compound, system, theory, remark, reaction energy of the ligand's uptake [eV]
five-coordinate site of GaF3(01-12), "reaction Ga(CH3)* + F* + Al(CH3)3(g) → Ga(CH3)2* + AlF(CH3)2(g) at a top Ga atom (originally bonded to 5 F), surface area of 2.01 nm² per cell", rev-vdW-DF2//r²SCAN+rVV10, not checked against measurements; a state may be metastable, -0.57
"α-AlF3(01-12), five-coordinated site", "reaction Al(CH3)2* + F* + CH4(g) → Al(CH3)3* + HF(g) at a top Al atom (originally bonded to 5 F), surface area of 1.92 nm² per cell", ωB97M-V//r²SCAN+rVV10, not checked against measurements; a state may be metastable; includes a rearrangement of the surface, 3.02
clean (110) facet of rutile-structured SnO2, "reaction Sn* + CH3OH(g) → Sn(OCH3)* + H* (on O) at a top Sn atom (originally bonded to 5 O), surface area of 1.29 nm² per cell", HSE06-D3(BJ)//r²SCAN+rVV10, not checked against measurements; sensitive to the slab's thickness, -2.00
m-HfO2(-111) chlorinated to 9.2 Cl per nm², "reaction Hf(C2H5)3* + Cl* + C2H6(g) → Hf(C2H5)4* + HCl(g) at a top Hf atom (originally bonded to 4 O and 3 Cl), surface area of 1.31 nm² per cell", r²SCAN+rVV10, not checked against measurements; includes the strain of a crowded layer; may include a rearrangement of the surface, 2.71
amorphous Al2O3 (7.2 F nm⁻²), "reaction Al* + F* + SiCl4(g) → AlCl* + SiFCl3(g) at a top Al atom (originally bonded to 2 O and 2 F), surface area of 1.11 nm² per cell", RPBE//r²SCAN+rVV10, "not checked against measurements; one patch of a glass that a learned potential made; the surface is metastable, as it has a lower form", -0.17
fluorinated wurtzite ZnO (10-10) surface with an F coverage of 11.9 nm⁻², "reaction Zn* + F* + CH3SH(g) → Zn(SCH3)* + HF(g) at a top Zn atom (originally bonded to 4 F and 1 O), surface area of 1.34 nm² per cell", ωB97M-V//r²SCAN+rVV10, "not checked against measurements; the surface is metastable, as it has a lower form", -0.60
β-ZrF4 (100) surface, "reaction Zr(acac)3* + F* + Hacac(g) → Zr(acac)4* + HF(g) at a top Zr atom (originally bonded to 6 F), surface area of 1.54 nm² per cell", r²SCAN+rVV10, not checked against measurements; a state may be metastable; crowded by its periodic images, 0.79
five-coordinate site of ScF3(100), "reaction Sc* + F* + Ga(NMe2)3(g) → Sc(NMe2)* + GaF(NMe2)2(g) at a top Sc atom (originally bonded to 5 F), surface area of 1.62 nm² per cell", ωB97M-V//r²SCAN+rVV10, not checked against measurements; a state may be metastable, 0.35